First-principles data

C_Co defect 0.2 Å beneath the Al/Co-terminated (110) surface of CoAl, relaxed C position: off-site by rev-vdW-DF2 → signed vertical distance of C above the clean slab's top atoms -0.86 Å, Δr(C) relative to the lattice site 1.98 Å, distance between C and the closest Co atom 1.82 Å, distance between C and the closest Al atom 1.96 Å, net charge on carbon (Bader partitioning) -1.52 e, maximum host-atom displacement 0.85 Å
C in place of one Ni atom 3.8 Å below the Si-terminated NiSi2(111) surface, C relaxes off the site by rev-vdW-DF2 (remark: a whole plane shifted sideways, so it may depend on the slab's size) → signed vertical distance of C above the clean slab's top atoms -3.50 Å, Δr(C) relative to the lattice site 1.27 Å, distance between C and the closest Si atom 1.84 Å, net charge on carbon (Bader partitioning) -2.41 e, maximum host-atom displacement 0.74 Å
C in place of one Si atom in the top plane of the Si-terminated C49-TiSi2(021) surface, axes a < c < b by rev-vdW-DF2 (remark: the real surface would probably be partly covered by its own adatoms) → signed vertical distance of C above the clean slab's top atoms -0.70 Å, Δr(C) relative to the lattice site 0.72 Å, distance between C and the closest Si atom 1.86 Å, distance between C and the closest Ti atom 2.18 Å, net charge on carbon (Bader partitioning) -1.86 e, maximum host-atom displacement 0.23 Å
single C-for-Ti substitution 1.3 Å under the Al-terminated (110) face of γ-phase TiAl, (hkl) based on the 4-atom cell, C displaced from the site after relaxation by rev-vdW-DF2 (remark: metastable, as a structure with a displaced host atom lies lower) → signed vertical distance of C above the clean slab's top atoms -2.57 Å, Δr(C) relative to the lattice site 1.86 Å, distance between C and the closest Ti atom 2.00 Å, distance between C and the closest Al atom 2.03 Å, net charge on carbon (Bader partitioning) -2.28 e, maximum host-atom displacement 0.65 Å
substitutional C at the Si site 3.4 Å below the Si/Ti-terminated TiSi(210) surface, axes b < c < a by rev-vdW-DF2 → signed vertical distance of C above the clean slab's top atoms -3.34 Å, Δr(C) relative to the lattice site 0.17 Å, distance between C and the closest Ti atom 2.24 Å, distance between C and the closest Si atom 2.33 Å, net charge on carbon (Bader partitioning) -1.65 e, maximum host-atom displacement 0.28 Å
C in place of one N atom in the top plane of the N-terminated ε-TaN(10-11) surface by rev-vdW-DF2 → signed vertical distance of C above the clean slab's top atoms 0.10 Å, Δr(C) relative to the lattice site 0.10 Å, distance between C and the closest Ta atom 2.00 Å, net charge on carbon (Bader partitioning) -1.46 e, maximum host-atom displacement 0.05 Å
single C_Si defect 4.1 Å beneath the Si-terminated NbSi2(10-12) surface by rev-vdW-DF2 → signed vertical distance of C above the clean slab's top atoms -4.12 Å, Δr(C) relative to the lattice site 0.23 Å, distance between C and the closest Nb atom 2.27 Å, distance between C and the closest Si atom 2.53 Å, net charge on carbon (Bader partitioning) -1.11 e, maximum host-atom displacement 0.33 Å
single C_Al defect 4.0 Å beneath the Al-terminated Al3Ti(110) surface, relaxed C position: off-site by rev-vdW-DF2 → signed vertical distance of C above the clean slab's top atoms -2.57 Å, Δr(C) relative to the lattice site 1.91 Å, distance between C and the closest Ti atom 2.01 Å, distance between C and the closest Al atom 2.09 Å, net charge on carbon (Bader partitioning) -2.35 e, maximum host-atom displacement 0.18 Å
Ru(10-11) with one Ru atom 4.4 Å below the surface replaced by C, relaxed C position: off-site by rev-vdW-DF2 → signed vertical distance of C above the clean slab's top atoms -4.17 Å, Δr(C) relative to the lattice site 1.61 Å, distance between C and the closest Ru atom 1.98 Å, net charge on carbon (Bader partitioning) -0.68 e, maximum host-atom displacement 0.10 Å
Si-terminated MnP-type RhSi(011) with C substituted for one Rh atom 0.8 Å below the surface, b < a < c setting, C relaxes off-site by rev-vdW-DF2 → signed vertical distance of C above the clean slab's top atoms 0.01 Å, Δr(C) relative to the lattice site 1.68 Å, distance between C and the closest Si atom 1.83 Å, distance between C and the closest Rh atom 1.98 Å, net charge on carbon (Bader partitioning) -1.57 e, maximum host-atom displacement 0.29 Å
interstitial C in the subsurface of Al/Sc-terminated Al3Sc(111), 1.1 C atoms/nm², lowest-energy site 2.15–4.3 Å below the surface by rev-vdW-DF2 (remark: run without spin, though it may be magnetic) → signed vertical distance of C above the clean slab's top atoms -3.70 Å, distance between C and the closest Al atom 2.04 Å, distance between C and the closest Sc atom 2.16 Å, net charge on carbon (Bader partitioning) -2.97 e
single substitutional C impurity in the surface plane of W(110), relaxed C position: off-site by rev-vdW-DF2 → signed vertical distance of C above the clean slab's top atoms 0.25 Å, Δr(C) relative to the lattice site 1.33 Å, distance between C and the closest W atom 2.11 Å, net charge on carbon (Bader partitioning) -1.22 e, maximum host-atom displacement 0.23 Å